DFT results

glassy W52Ta26Si15P7
functional: r2SCAN meta-GGA
remark: a learned potential made the glass; this method failed its lab check
κ_total at 300 K: 4.60 W/mK
electronic thermal conductivity κe at T = 300 K: 4.09 W/mK
vibrational contribution to the thermal conductivity at 300 K: 0.51 W/mK

amorphous Cu70Zr18Si12
functional: r2SCAN meta-GGA
remark: a learned potential made the glass; this method failed its lab check
κ_total at 300 K: 5.19 W/mK
electronic thermal conductivity κe at T = 300 K: 4.50 W/mK
vibrational contribution to the thermal conductivity at 300 K: 0.68 W/mK

glassy Zr50Si31Ti19
functional: r2SCAN meta-GGA
remark: a learned potential made the glass; this method failed its lab check
κ_total at 300 K: 4.10 W/mK
electronic thermal conductivity κe at T = 300 K: 3.56 W/mK
vibrational contribution to the thermal conductivity at 300 K: 0.53 W/mK

amorphous Ti46P24Ta15Zr15
functional: r2SCAN meta-GGA
remark: a learned potential made the glass; this method failed its lab check
κ_total at 300 K: 4.22 W/mK
electronic thermal conductivity κe at T = 300 K: 3.70 W/mK
vibrational contribution to the thermal conductivity at 300 K: 0.52 W/mK

glassy Zr51Y49
functional: r2SCAN meta-GGA
remark: a learned potential made the glass; some cells are partly ordered; this method failed its lab check
κ_total at 300 K: 4.06 W/mK
electronic thermal conductivity κe at T = 300 K: 3.56 W/mK
vibrational contribution to the thermal conductivity at 300 K: 0.50 W/mK

glassy Mo46Ni27W27
functional: r2SCAN meta-GGA
remark: a learned potential made the glass; this method failed its lab check
κ_total at 300 K: 6.65 W/mK
electronic thermal conductivity κe at T = 300 K: 5.99 W/mK
vibrational contribution to the thermal conductivity at 300 K: 0.66 W/mK

W77N18Si5 glass
functional: r2SCAN meta-GGA
remark: a learned potential made the glass; some cells are partly ordered; this method failed its lab check
κ_total at 300 K: 4.84 W/mK
electronic thermal conductivity κe at T = 300 K: 4.29 W/mK
vibrational contribution to the thermal conductivity at 300 K: 0.55 W/mK

glassy Mo0.5Ni0.5
functional: r2SCAN meta-GGA
remark: a learned potential made the glass; some cells are partly ordered; this method failed its lab check
κ_total at 300 K: 7.19 W/mK
electronic thermal conductivity κe at T = 300 K: 6.33 W/mK
vibrational contribution to the thermal conductivity at 300 K: 0.85 W/mK

Ta62B26N6Nb6 glass
functional: r2SCAN meta-GGA
remark: a learned potential made the glass; this method failed its lab check
κ_total at 300 K: 4.31 W/mK
electronic thermal conductivity κe at T = 300 K: 3.83 W/mK
vibrational contribution to the thermal conductivity at 300 K: 0.49 W/mK

glassy Ta63Zr37
functional: r2SCAN meta-GGA
remark: a learned potential made the glass; some cells are partly ordered; this method failed its lab check
κ_total at 300 K: 5.77 W/mK
electronic thermal conductivity κe at T = 300 K: 5.28 W/mK
vibrational contribution to the thermal conductivity at 300 K: 0.49 W/mK

glassy Ti57Cu33B10
functional: r2SCAN meta-GGA
remark: a learned potential made the glass; this method failed its lab check
κ_total at 300 K: 4.53 W/mK
electronic thermal conductivity κe at T = 300 K: 3.74 W/mK
vibrational contribution to the thermal conductivity at 300 K: 0.79 W/mK

glassy Zr73W27
functional: r2SCAN meta-GGA
remark: a learned potential made the glass; this method failed its lab check
κ_total at 300 K: 5.76 W/mK
electronic thermal conductivity κe at T = 300 K: 5.21 W/mK
vibrational contribution to the thermal conductivity at 300 K: 0.55 W/mK

glassy Ta38Ti37Ni25
functional: r2SCAN meta-GGA
remark: a learned potential made the glass; this method failed its lab check
κ_total at 300 K: 4.99 W/mK
electronic thermal conductivity κe at T = 300 K: 4.48 W/mK
vibrational contribution to the thermal conductivity at 300 K: 0.51 W/mK

amorphous Ti51Hf26Nb18Al5
functional: r2SCAN meta-GGA
remark: a learned potential made the glass; some cells are partly ordered; this method failed its lab check
κ_total at 300 K: 4.82 W/mK
electronic thermal conductivity κe at T = 300 K: 4.30 W/mK
vibrational contribution to the thermal conductivity at 300 K: 0.53 W/mK

glassy Zr62B38
functional: r2SCAN meta-GGA
remark: a learned potential made the glass; this method failed its lab check
κ_total at 300 K: 4.14 W/mK
electronic thermal conductivity κe at T = 300 K: 3.59 W/mK
vibrational contribution to the thermal conductivity at 300 K: 0.55 W/mK

glassy Ni61Au22P17
functional: r2SCAN meta-GGA
remark: a learned potential made the glass; the alloy has partly unmixed; this method failed its lab check
κ_total at 300 K: 7.03 W/mK
electronic thermal conductivity κe at T = 300 K: 6.48 W/mK
vibrational contribution to the thermal conductivity at 300 K: 0.55 W/mK

amorphous Ti53Si32Cu15
functional: r2SCAN meta-GGA
remark: a learned potential made the glass; this method failed its lab check
κ_total at 300 K: 4.20 W/mK
electronic thermal conductivity κe at T = 300 K: 3.47 W/mK
vibrational contribution to the thermal conductivity at 300 K: 0.73 W/mK

amorphous Ni44Au31B18P7
functional: r2SCAN meta-GGA
remark: a learned potential made the glass; this method failed its lab check
κ_total at 300 K: 5.69 W/mK
electronic thermal conductivity κe at T = 300 K: 5.26 W/mK
vibrational contribution to the thermal conductivity at 300 K: 0.43 W/mK

amorphous Zr65Au13Ni12Si10
functional: r2SCAN meta-GGA
remark: a learned potential made the glass; this method failed its lab check
κ_total at 300 K: 4.53 W/mK
electronic thermal conductivity κe at T = 300 K: 4.06 W/mK
vibrational contribution to the thermal conductivity at 300 K: 0.47 W/mK

glassy Cu74Y26
functional: r2SCAN meta-GGA
remark: a learned potential made the glass; this method failed its lab check
κ_total at 300 K: 6.81 W/mK
electronic thermal conductivity κe at T = 300 K: 6.21 W/mK
vibrational contribution to the thermal conductivity at 300 K: 0.60 W/mK

amorphous W56N39Mo5
functional: r2SCAN meta-GGA
remark: a learned potential made the glass; this method failed its lab check
κ_total at 300 K: 3.58 W/mK
electronic thermal conductivity κe at T = 300 K: 3.04 W/mK
vibrational contribution to the thermal conductivity at 300 K: 0.54 W/mK

glassy Zr50Si31Al19
functional: r2SCAN meta-GGA
remark: a learned potential made the glass; this method failed its lab check
κ_total at 300 K: 3.73 W/mK
electronic thermal conductivity κe at T = 300 K: 3.24 W/mK
vibrational contribution to the thermal conductivity at 300 K: 0.49 W/mK

amorphous Ti58Ca24La12W6
functional: r2SCAN meta-GGA
remark: a learned potential made the glass; the alloy has partly unmixed; this method failed its lab check
κ_total at 300 K: 4.06 W/mK
electronic thermal conductivity κe at T = 300 K: 3.64 W/mK
vibrational contribution to the thermal conductivity at 300 K: 0.42 W/mK

glassy Ni66Hf28Si6
functional: r2SCAN meta-GGA
remark: a learned potential made the glass; this method failed its lab check
κ_total at 300 K: 5.03 W/mK
electronic thermal conductivity κe at T = 300 K: 4.50 W/mK
vibrational contribution to the thermal conductivity at 300 K: 0.53 W/mK

amorphous W51Ti49
functional: r2SCAN meta-GGA
remark: a learned potential made the glass; some cells are partly ordered; this method failed its lab check
κ_total at 300 K: 5.32 W/mK
electronic thermal conductivity κe at T = 300 K: 4.79 W/mK
vibrational contribution to the thermal conductivity at 300 K: 0.53 W/mK

glassy Ti55La27Nb18
functional: r2SCAN meta-GGA
remark: a learned potential made the glass; the alloy has partly unmixed; this method failed its lab check
κ_total at 300 K: 5.23 W/mK
electronic thermal conductivity κe at T = 300 K: 4.83 W/mK
vibrational contribution to the thermal conductivity at 300 K: 0.40 W/mK

glassy Ni63Zr37
functional: r2SCAN meta-GGA
remark: a learned potential made the glass; this method failed its lab check
κ_total at 300 K: 4.99 W/mK
electronic thermal conductivity κe at T = 300 K: 4.28 W/mK
vibrational contribution to the thermal conductivity at 300 K: 0.71 W/mK

glassy Ni0.5Ta0.2B0.3
functional: r2SCAN meta-GGA
remark: a learned potential made the glass; this method failed its lab check
κ_total at 300 K: 4.43 W/mK
electronic thermal conductivity κe at T = 300 K: 3.86 W/mK
vibrational contribution to the thermal conductivity at 300 K: 0.57 W/mK

amorphous Zr67N33
functional: r2SCAN meta-GGA
remark: a learned potential made the glass; some cells are partly ordered; this method failed its lab check
κ_total at 300 K: 3.68 W/mK
electronic thermal conductivity κe at T = 300 K: 3.11 W/mK
vibrational contribution to the thermal conductivity at 300 K: 0.57 W/mK

glassy Ca0.4Zr0.4Cu0.2
functional: r2SCAN meta-GGA
remark: a learned potential made the glass; the alloy has partly unmixed; this method failed its lab check
κ_total at 300 K: 4.66 W/mK
electronic thermal conductivity κe at T = 300 K: 4.25 W/mK
vibrational contribution to the thermal conductivity at 300 K: 0.41 W/mK

glassy Ni63Ti21P16
functional: r2SCAN meta-GGA
remark: a learned potential made the glass; this method failed its lab check
κ_total at 300 K: 4.74 W/mK
electronic thermal conductivity κe at T = 300 K: 3.93 W/mK
vibrational contribution to the thermal conductivity at 300 K: 0.81 W/mK

amorphous W71Mg29
functional: r2SCAN meta-GGA
remark: a learned potential made the glass; the alloy has partly unmixed; some cells are partly ordered; this method failed its lab check
κ_total at 300 K: 4.85 W/mK
electronic thermal conductivity κe at T = 300 K: 4.40 W/mK
vibrational contribution to the thermal conductivity at 300 K: 0.44 W/mK